Compound, Space group, Theory, Result
Ag3Ga4, P-1, r2SCAN, formation energy per atom 0.05 eV atom⁻¹
Cs3KCu2As2, Pm, r2SCAN+rVV10, mean Cs Bader volume 36.8 Å^3; mean K Bader volume 23.4 Å^3; mean Cu Bader volume 22.2 Å^3; mean As Bader volume 39.7 Å^3